First-principles data

| Compound | System | Method | Remark | Result |
|---|---|---|---|---|
| Mg impurity at the coincidence interface of (111)-oriented Cu and (0001)-oriented Ti | interfacial solute density of one atom per 0.66 nm², 4:3 surface cells in coincidence at 30°, titanium layer strained by -0.6% and -0.6% | DFT (r2SCAN) | this method missed its lab check; an idealized interface, with no sites tried inside the Ti; the conductor would break within itself first | solute-induced change in the work of separation per solute atom in the Rice-Wang model, solute on the Cu side after fracture (negative = embrittling) -0.60 eV; segregation-induced change in ideal work of fracture per unit area, solute ending up on the Cu fracture surface -0.14 J/m² |
| substitutional Ta at the Pt site 4.0 Å below the Si-terminated PtSi(011) surface | b < a < c setting | BEEF-vdW on rescaled rev-vdW-DF2 geometries | the same calculation in rev-vdW-DF2 missed its lab check on pure metals | Ta_Pt defect formation energy with chemical potentials from solid Ta and solid Pt 1.07 eV |
| the reaction HF* → F* + H* on Rh(211) | - | rev-vdW-DF2 | this method missed its lab check | energy barrier for the surface reaction from the adsorbed initial state 0.39 eV; ETS relative to the gas-phase reactant 0.05 eV |
| reaction NH3* + O* → NH2* + OH* on the Mo(111) surface | - | rev-vdW-DF2 | this method missed its lab check | activation energy Ea (reference: reactants adsorbed separately) 0.30 eV |